Simulation summary

r2SCAN gives a baddeleyite TiO₂(001) slab (top layer O, then O and Ti) an O surface-atom displacement along the outward normal, referenced to the slab center of -0.05 Å. r2SCAN+rVV10 predicts that a NbCl₄(001) slab in C2/m (top layer 2 Cl, then Cl) has a Cl surface-atom displacement along the outward normal, referenced to the slab center of 0.02 Å. r2SCAN+rVV10 gives a C₇H₃NO₄Pb(10-1) slab in P2₁/c (top layer H (out of OH₂), then O (out of CO), CH, C, O, half a layer of Pb₂C₄, O, C (out of CO), C, OH (out of OH₂) and N) a H surface-atom displacement along the outward normal, referenced to the slab center of -0.03 Å. r2SCAN predicts that the (11-1) surface of PdSeO4 in C2/c (ending in O (out of SeO2) over SeO (out of SeO2) and O) has an O surface-atom displacement along the outward normal, referenced to the slab center of -0.88 Å. r2SCAN gives a Zr₈Pd₃Zn(001) slab in P4/mmm (top layer half a layer of Pd, then Zr, Zr, Pd, Zr, Zr and Zn) a Pd surface-atom displacement along the outward normal, referenced to the slab center of -0.32 Å. r2SCAN+rVV10 predicts that a C₄H₆ClCuN₁₀(100) slab in P2/c (top layer H, then N) has a H surface-atom displacement along the outward normal, referenced to the slab center of 0.00 Å. r2SCAN+rVV10 predicts that a Bi₂OSe₂(102) slab in P4/nmm (top layer Se, then Se and O) has a Se surface-atom displacement along the outward normal, referenced to the slab center of 0.40 Å. r2SCAN gives the (110) surface of BeGeP2 in I-42d (ending in P over BeGe) a P surface-atom displacement along the outward normal, referenced to the slab center of 0.06 Å. r2SCAN predicts that a SrAl₂H₂(01-11) slab in P-3m1 (top layer H, then Al) has a H surface-atom displacement along the outward normal, referenced to the slab center of 0.02 Å. r2SCAN+rVV10 gives a BaSrSnSe₄(100) slab in Ama2 (top layer half a layer of Ba, then Se) a Ba surface-atom displacement along the outward normal, referenced to the slab center of -0.32 Å. r2SCAN+U gives a MnNbF₆(110) slab in P-1 (top layer F, then 2 F) a F surface-atom displacement along the outward normal, referenced to the slab center of 0.06 Å. r2SCAN predicts that a TaAgAu(101) slab in P4/nmm (top layer TaAg, then 2 Au) has an Ag surface-atom displacement along the outward normal, referenced to the slab center of -0.04 Å and a Ta surface-atom displacement along the outward normal, referenced to the slab center of -0.32 Å.